{"compound": "gaseous SiH2MeCl", "system": "name: chloro(methyl)silane", "method": "PBE0-D3(BJ)//ωB97X-D3(BJ)", "remark": "not checked against measurements", "vertical ionization energy [eV]": 10.90, "adiabatic IE [eV]": 10.33}
{"compound": "gallium arsenide", "system": "complex of a N substitutional on As and an As-site vacancy, charge 0, spin 1/2, about C1 symmetry, nucleus: As with 4 Ga at 2.44 to 2.56 Å, 2.56 Å from the atom with the most spin", "method": "DD-PBE0 on HSE06 geometries", "remark": "this charge is never the stable one; the isotropic part lacks core polarization", "⁷⁵As isotropic hyperfine coupling constant a_iso [MHz]": 164, "axial component T of the As-75 hyperfine tensor (A∥ = a_iso + 2T) [MHz]": 22.5}
{"compound": "a-SiO2/a-InGaZnO4 stack", "system": "Zn atom (bonded to 4 O at 1.93 to 2.13 Å; 4.1 Å from the defect's centre; 3.2 Å into the amorphous InGaZnO4 from the interface) at a Ga vacancy with added H (charge 0; 2.8 Å into the amorphous InGaZnO4 from the interface) in a stack", "method": "HSE06 ΔSCF", "remark": "atoms' shifts narrowly missed their lab check; one small model of the interface; includes a wider rearrangement of the stack", "Zn 2p binding energy shift relative to the average inside the defect-free amorphous InGaZnO4 [eV]": 0.42}
{"compound": "gas-phase dissociative ionization e⁻ + HNEt2 → NHEt + C2H5⁺ + 2 e⁻", "system": "parent molecule: diethylamine", "method": "r²SCAN-D4//ωB97X-D3(BJ)", "0 K thermochemical limit for the reaction [eV]": 11.34}
{"compound": "zinc oxide", "system": "complex of a Si substitutional on Zn and a Zn-site vacancy, charge +2, spin 1, about Cs symmetry, nucleus: Zn with 4 O at 1.94 to 2.00 Å, 2.0 Å from the atom with the most spin, mean of 2 alike, the lower in isotropic coupling's size of 2 such", "method": "DD-PBE0 on HSE06 geometries", "remark": "the isotropic part lacks core polarization", "isotropic hyperfine coupling constant of ⁶⁷Zn [MHz]": -9.70, "⁶⁷Zn dipolar hyperfine coupling T (A∥ = a_iso + 2T) [MHz]": -0.97}
{"compound": "gas-phase AlH⁺ production via e⁻ + AlH(AsH3) → AlH⁺ + AsH3 + 2e⁻", "method": "PBE0-D3(BJ)//ωB97X-D3(BJ)", "remark": "not checked against measurements; the neutral has a lower form", "0 K thermochemical limit for the reaction [eV]": 8.41}
{"compound": "pair of neutral Ru and Hg atoms in vacuum", "system": "lowest electronic state found, relative to the separated-atom limit", "method": "scalar-relativistic r²SCAN", "remark": "not checked against measurements", "E_int at R = 1.5 Å [eV]": 33.70, "E_int at R = 1.6 Å [eV]": 22.50, "E_int at R = 1.8 Å [eV]": 9.272, "E_int at R = 2 Å [eV]": 3.468, "E_int at R = 2.2 Å [eV]": 1.063, "E_int at R = 2.4 Å [eV]": -0.034}
{"compound": "hydroxylated α-Al2O3(0001), with 15.3 bridging OH per nm²", "system": "reaction O-H* + SiH2Cl2 → O-SiH2Cl* + HCl (first ligand exchange), 1.37 nm² cell", "method": "r²SCAN+rVV10", "interatomic distance of the newly created Si-O bond in the reaction product [angstrom]": 1.82}
{"compound": "Mg at the Σ17 (410)[001] symmetric tilt grain boundary in fcc Cu", "system": "1.26 solute atoms per nm²", "method": "DFT (PBEsol)", "remark": "the same calculation in r2SCAN missed its lab check", "segregation energy at the most favorable segregation site, referenced to the lowest-energy bulk Cu site (negative means segregation is favorable) [eV]": -1.03}
{"compound": "cubic rhodium", "space_group": "Fm-3m", "system": "unsupported (110) film with a thickness of 1.21 nm, made, 9 monolayers", "method": "r2SCAN meta-GGA", "remark": "magnetic here, unlike the bulk, perhaps spuriously; functionals differ widely on its moments", "max. site magnetic moment [Bohr magnetons]": 0.78, "lowest site magnetic moment (largest moment taken as positive) [Bohr magnetons]": -0.05, "summed site magnetic moments Σm_i per 9-atom cell [Bohr magnetons]": 2.40}
{"compound": "MoF6 adsorbed on Si-terminated hexagonal MoSi2(10-11)", "method": "RPBE//rev-vdW-DF2", "remark": "the same calculation in rev-vdW-DF2 missed its lab check on binding energies; the surface itself rearranges", "Gibbs free energy change on adsorption (harmonic) at 200 °C and 10 Pa [eV]": 0.18, "Gibbs free energy change on adsorption (harmonic) at 300 °C and 10 Pa [eV]": 0.41, "Gibbs free energy change on adsorption (harmonic) at 400 °C and 10 Pa [eV]": 0.63}
{"compound": "beta-silicon nitride", "system": "Os substitutional on Si, spin-polarized, total moment 1 μB at charge state -1 and 0 μB at charge state -2, not the lowest-energy structure but a metastable one at charge state -1", "method": "DD-r²SCAN", "remark": "one charge is never the lowest (negative U); the spin is unsure; such barriers missed their lab check, and real ones can be far lower", "Marcus hole-capture barrier, q = -2 [eV]": 0.85}
{"compound": "cyclo[CH(SiCl)CHCHCHCH](a) → Cp(a) + SiCl(a) step on a CoSi2(111) slab with Si termination", "method": "optB88-vdW//rev-vdW-DF2", "remark": "the same calculation in rev-vdW-DF2 missed its lab check", "energy barrier for the surface reaction from the adsorbed initial state [eV]": 1.00}
{"compound": "amorphous In-Zn oxide (In:Zn = 1:2)", "system": "In atom (neighbours O at 2.07, 2.12, 2.14, 2.19 and 2.24 Å; nearest metal Zn at 3.04 Å; 3.31 Å from the defect) at interstitial H (charge 0; as H on metal; nearest metals Zn at 1.7 Å, Zn at 1.8 Å, Zn at 2.5 Å, Zn at 3.1 Å and In at 3.3 Å)", "method": "r2SCAN meta-GGA", "remark": "a learned potential made the glass; the structure isn't a minimum in HSE06; this method's Ga and In couplings were 30 to 70% too small in two measured radicals; the isotropic part lacks core polarization; this form is never the stable one in HSE06", "isotropic hyperfine parameter a for In-115 [MHz]": -50.6, "¹¹⁵In hyperfine coupling tensor principal component (smallest in magnitude) [MHz]": -49.7, "¹¹⁵In hyperfine coupling tensor principal component (intermediate in magnitude) [MHz]": -50.3, "¹¹⁵In hyperfine coupling tensor principal component (largest in magnitude) [MHz]": -51.8}
{"compound": "zb-GaN:Lu with Lu on 16.7% of cation sites", "system": "relaxed lattice parameters and positions (zero stress), one Ga40Lu8N48 SQS, no configurational averaging", "method": "r²SCAN+rVV10", "remark": "not checked against measurements", "a [angstrom]": 4.590}
{"compound": "reaction Ru(chd)* + O* → Ru(cyclo[CH2CHCHCHCHCH])* + OH* on Ru(10-15)", "system": "chd: 1,3-cyclohexadiene", "method": "harmonic transition-state theory on rev-vdW-DF2", "remark": "this method missed its lab check on barriers; the barrier may be far too high, as the path may not begin at the reactant's lowest pose", "log10 of the forward reaction rate per site in s⁻¹ at unit coverages and 200 °C": -0.3, "log10 of the forward reaction rate per site in s⁻¹ at unit coverages and 300 °C": 2.0, "log10 of the forward reaction rate per site in s⁻¹ at unit coverages and 400 °C": 3.7, "common logarithm of the rate constant of the back reaction in s⁻¹ per site, at 300 °C and unit coverages": 1.5}
{"compound": "interstitial H in a non-crystalline In-Ga-Zn mixed oxide (In:Ga:Zn = 1:4:1 by moles of metal)", "system": "N = 174 atoms, sample 3", "method": "r²SCAN + transition-state theory", "remark": "a learned potential made the glass; not checked against measurements", "ratio of proton to deuteron diffusivity at 100 °C": 1.8, "ratio of proton to deuteron diffusivity at 200 °C": 1.6, "ratio of proton to deuteron diffusivity at 300 °C": 1.5, "ratio of proton to deuteron diffusivity at 400 °C": 1.5}
{"compound": "HCl + In(OH)2(SbH2)(H2O) → InCl(OH)2(H2O) + SbH3 (in water)", "system": "1 M undissociated species in pure water, implicit solvent only", "method": "r²SCAN-D4/SMD//B3LYP-D4", "remark": "checked against only a few measurements", "Gibbs free energy of reaction at 25 °C [kJ mol⁻¹]": -32.9}
{"compound": "gas-phase dissociative ionization e⁻ + nHexNH2 → CH3CH2CH2CH2CH2CH2NH + H⁺ + 2 e⁻", "system": "parent molecule: hexylamine", "method": "PBE0-D3(BJ)//ωB97X-D3(BJ)", "0 K thermochemical limit for the reaction [eV]": 17.71}
{"compound": "monoclinic HfO2, space group P21/c, with Lu on 12.5% and Nb on 12.5% of cation sites", "system": "relaxed lattice parameters and positions (zero stress), one Hf24Lu4Nb4O64 SQS, no configurational averaging", "method": "r²SCAN+rVV10", "remark": "not checked against measurements", "Hill average of the bulk modulus, KH [GPa]": 173, "shear modulus (Voigt–Reuss–Hill average) [GPa]": 97}
{"compound": "amorphous multicomponent oxide with In, Ga and Zn cations in a mole ratio of 4:2:3", "system": "Ga atom (bonded to 5 O; 3.55 Å from the defect) at an O vacancy (charge +2; the missing O was bonded to 2 In and 2 Ga; nearest metals Ga at 2.3 Å, In at 2.3 Å, Ga at 2.6 Å, In at 2.6 Å and In at 3.4 Å)", "method": "HSE06 on r²SCAN geometries", "remark": "such values missed their lab check; a learned potential made the glass", "NQCC C_Q for Ga-71 [MHz]": -22.7}
{"compound": "gas-phase dissociative electron attachment e⁻ + SnEt3 → SnEt2⁻ + C2H5", "method": "CCSD(T)//ωB97X-D3(BJ)", "remark": "not checked against measurements", "0 K thermochemical limit for the reaction [eV]": 0.69}
{"compound": "pair of neutral Tc and Cd atoms in vacuum", "system": "spin-polarized (unrestricted), lowest state found", "method": "scalar-relativistic r²SCAN", "Nα − Nβ at R = 0.35 Å": 5, "Nα − Nβ at R = 0.4 Å": 3, "Nα − Nβ at R = 0.45 Å": 3, "Nα − Nβ at R = 0.5 Å": 5, "Nα − Nβ at R = 0.6 Å": 1, "Nα − Nβ at R = 0.7 Å": 1}
{"compound": "gaseous AlMe2(tBu)", "system": "name: (tert-butyl)dimethylaluminium", "method": "r²SCAN-D4//ωB97X-D3(BJ)", "remark": "not checked against measurements; the ion is at best metastable", "adiabatic EA [eV]": 0.26, "vertical detachment energy of the anion [eV]": 0.94}
{"compound": "the reaction AlFI2* → AlFI* + I* on Al/Ni-terminated NiAl(110)", "method": "harmonic transition-state theory on optB88-vdW//rev-vdW-DF2", "remark": "the same calculation in rev-vdW-DF2 missed its lab check on barriers; a bond is so stretched that an adsorbate may be little more than its pieces", "lg(k_fwd/s⁻¹) at 200 °C": 11.3, "lg(k_fwd/s⁻¹) at 300 °C": 11.4, "lg(k_fwd/s⁻¹) at 400 °C": 11.6}
{"compound": "complexation equilibrium [In(C2H4NO2)(H2O)4]²⁺ + C2H4NO2⁻ ⇌ [In(C2H4NO2)2(H2O)2]⁺ + 2 H2O in water", "system": "ligand, in any protonation state: glycinate", "method": "ωB97M-V/SMD//B3LYP-D4 with 12 explicit outer waters", "remark": "this method missed its lab check; the method's mean absolute error on like measurements is 1.8 log units", "log K for binding at 25 °C": 7.2, "standard Gibbs free energy of reaction at 25 °C [kJ mol⁻¹]": -41.2}
{"compound": "titanium-doped HfO2 in the polar Pca2_1 phase, Ti on 12.5% of cation sites", "system": "(111) film, -2% biaxial strain, one Hf28Ti4O64 SQS", "method": "r2SCAN meta-GGA", "remark": "not checked against measurements", "average clamped static dielectric constant": 23.9, "ε⊥ (static, normal to the film plane, fixed strain)": 25.9, "ε∞ (mean)": 5.00, "low-frequency dielectric constant along [100], the long axis, at constant strain": 21.2, "strain-clamped static dielectric constant εbb": 25.7, "κ along the polar axis c (static, fixed strain)": 24.8}
{"compound": "the gas-phase dissociative electron attachment e⁻ + MoOBr3 → MoOBr2 + Br⁻", "method": "B2GP-PLYP-D3(BJ)//ωB97X-D3(BJ)", "remark": "not checked against measurements", "0 K thermochemical limit for the reaction [eV]": -0.26}
{"compound": "Nd-doped anatase TiO2 with 2 Nd substituting for Ti and 1 oxygen vacancy per 16 formula units", "system": "lowest in energy of the arrangements tried, relaxed to σij = 0, P1 space group, ideal anatase frame with a ≤ b, one domain, fixed-strain response at 0 K", "method": "r²SCAN+rVV10 with PBEsol's Born charges and ε∞", "remark": "this method missed its lab check; functionals disagree over twofold along one direction; the cell is polar, so this may be a frozen ferroelectric's response", "smallest principal static dielectric constant εs,min": 22.3, "principal static dielectric constant ε2 (ε1 ≤ ε2 ≤ ε3)": 33.4, "largest principal static dielectric constant": 49.4}
{"compound": "gaseous TaCl5", "system": "10 Pa in 100 Pa of N2", "method": "unimolecular rate theory on CCSD(T)//PBE0-D3(BJ)", "remark": "the same calculation in ωB97M-V missed its lab check on main-group rates", "log10(k_max / s⁻¹) for total one-step unimolecular decomposition at 100 °C, with k_max an upper bound": -30.9, "log10(k_max / s⁻¹) for total one-step unimolecular decomposition at 200 °C, with k_max an upper bound": -20.7, "log10(k_max / s⁻¹) for total one-step unimolecular decomposition at 300 °C, with k_max an upper bound": -14.1, "log10(k_max / s⁻¹) for total one-step unimolecular decomposition at 400 °C, with k_max an upper bound": -9.5, "temperature at which the upper bound on the total single-step unimolecular decomposition rate constant reaches 0.01 s⁻¹ [°C]": 705}
{"compound": "amorphous multicomponent oxide with In, Ga and Zn cations in a mole ratio of 1:1:2", "system": "O atom (neighbours Zn at 1.93 Å (which has 3 O), Zn at 1.97 Å (4 O), Zn at 1.98 Å (3 O), Zn at 2.07 Å (4 O); 6.03 Å from the defect) at an O vacancy holding one H (charge 0; as H on metal; the missing O was bonded to 1 In, 1 Ga and 2 Zn; nearest metals Zn at 1.9 Å, Ga at 2.0 Å, In at 2.1 Å, Zn at 2.3 Å and Zn at 3.4 Å)", "method": "r2SCAN meta-GGA", "remark": "a learned potential made the glass; it may ionize in a larger cell; this form is never the stable one in HSE06", "l = 0 component of the spin population in the atom's PAW augmentation sphere [electrons]": 0.006, "p-orbital spin population in the atom's PAW sphere [electrons]": 0.039}
{"compound": "elementary step BHBr2* + * → BBr2* + H* on Mo(110)", "method": "optB88-vdW//rev-vdW-DF2", "remark": "the same calculation in rev-vdW-DF2 missed its lab check; only an estimate, as no saddle converged; a reactant or product has no intact minimum; further bonds break past the saddle", "energy barrier for the surface reaction from the adsorbed initial state [eV]": 0.55, "transition-state energy relative to the gas-phase reactant [eV]": -2.14}